Calculated properties

## the gas-phase dissociative electron attachment e⁻ + RuCl2(NH2) → RuCl2⁻ + NH2
B2GP-PLYP-D3(BJ)//ωB97X-D3(BJ) results
remark: not checked against measurements
0 K thermochemical threshold energy: -0.36 eV

## the gas-phase dissociative electron attachment e⁻ + VO(NH2) → VO + NH2⁻
PBE0-D3(BJ)//ωB97X-D3(BJ) results
remark: not checked against measurements
0 K thermochemical threshold energy: 2.62 eV

## gas-phase dissociative electron attachment e⁻ + TeH(OEt) → TeH⁻ + OEt
B2GP-PLYP-D3(BJ)//ωB97X-D3(BJ) results
remark: not checked against measurements; a structure keeps a stray imaginary mode
0 K thermochemical threshold energy: 0.09 eV

## gas-phase dissociative ionization e⁻ + BH(NHMe)2 → B(NHMe)2 + H⁺ + 2 e⁻
r2SCAN-D4//ωB97X-D3(BJ) results
remark: not checked against measurements
0 K thermochemical threshold energy: 17.95 eV

## gas-phase ion-pair formation e⁻ + Si(nPr)Cl2 → Si(nPr)Cl⁺ + Cl⁻ + e⁻
ωB97M-V//ωB97X-D3(BJ) results
remark: not checked against measurements
0 K thermochemical threshold energy: 7.89 eV

## gas-phase ion-pair formation e⁻ + GeH2Me2 → GeH2Me⁺ + CH3⁻ + e⁻
ωB97M-V//ωB97X-D3(BJ) results
remark: not checked against measurements
0 K thermochemical threshold energy: 10.54 eV

## gas-phase dissociative electron attachment e⁻ + Sn(hmds)2 → Sn(hmds)⁻ + hmds, hmds: bis(trimethylsilyl)amido
PBE0-D3(BJ)//ωB97X-D3(BJ) results
remark: not checked against measurements
0 K thermochemical threshold energy: 2.14 eV

## the gas-phase dissociative ionization e⁻ + SnFBr3 → SnFBr2⁺ + Br + 2 e⁻
PBE0-D3(BJ)//ωB97X-D3(BJ) results
remark: not checked against measurements
0 K thermochemical threshold energy: 11.65 eV

## gas-phase ion-pair formation e⁻ + tBu → CMe2⁺ + CH3⁻ + e⁻, parent molecule: tert-butyl radical
ωB97M-V//ωB97X-D3(BJ) results
remark: not checked against measurements
0 K thermochemical threshold energy: 11.43 eV

## dipolar dissociation (DD) channel e⁻ + CuHF → F⁻ + [CuH]⁺ + e⁻ (gas phase)
CCSD(T)//ωB97X-D3(BJ) results
remark: not checked against measurements
0 K thermochemical threshold energy: 9.46 eV

## dissociation of an isolated GaHI molecule into GaH and I⁻ upon capture of a free electron
CCSD(T)//ωB97X-D3(BJ) results
remark: not checked against measurements
0 K thermochemical threshold energy: -1.34 eV

## SO⁺ + OH + 2e⁻ channel in electron ionization of gas-phase SO(OH)
B2GP-PLYP-D3(BJ)//ωB97X-D3(BJ) results
remark: not checked against measurements
0 K thermochemical threshold energy: 13.09 eV